- a-InZnO (In:Zn = 2:1), O atom (bonded to 4 In; 3.00 Å from the defect) at interstitial H (charge -1; as H on metal; nearest metals Zn at 2.0 Å, In at 2.0 Å, Zn at 2.0 Å, Zn at 2.3 Å and Zn at 3.1 Å): r2SCAN (remark: such values missed their lab check; a learned potential made the glass; it may ionize in a larger cell; usually not the lowest form at this charge) ¹⁷O QCC (C_Q) 2.00 MHz, EFG asymmetry parameter η 0.72
- amorphous In-Ga-Zn oxide (In:Ga:Zn = 2:3:1), O atom (bonded to 1 In and 2 Ga; 3.99 Å from the defect) at an O vacancy holding two H (charge +2; as one H on metal and a hydroxyl; the missing O was bonded to 1 In and 2 Ga; nearest metals Ga at 1.9 Å, In at 1.9 Å, Ga at 3.1 Å, Ga at 3.2 Å and Ga at 3.6 Å): HSE06 on r2SCAN geometries (remark: such values missed their lab check; a learned potential made the glass; includes a lasting rearrangement of the glass) ¹⁷O QCC (C_Q) 5.21 MHz
- F-43m GaP host with germanium incorporated at 3.12% of the phosphorus lattice positions (7.7×10²⁰ cm⁻³), periodically repeated neutral dopants, lattice constants fixed at the undoped r2SCAN values, no SOC: HSE06 on r2SCAN geometries (remark: not checked against measurements) undoped-host L-valley offset E_L − E_c 0.240 eV, doping-induced shift of the L valley relative to the conduction band edge 0.001 eV, E_c(Γ) − E_CBM in the undoped host 0.508 eV, doping-induced change in the conduction valley offset E_Γ − E_c 0.081 eV
- (010) 180° DW in polar Pca21-phase ZrO₂, tetragonal distortion flipped, polar layers in registry (local Pbca), strain perpendicular to P of 0% along a, -3% along b: r2SCAN+rVV10 (remark: not checked against measurements) E_DW -62.5 mJ/m², coherent domain-wall motion barrier per step, with O kept in its cation tetrahedron 532.9 mJ/m², threshold field E_th for barrierless rigid DW displacement at 0 K, O ions remaining in their cation tetrahedra 27 MV/cm, polarization change across the domain wall, O staying in its cation tetrahedron 120.8 μC/cm²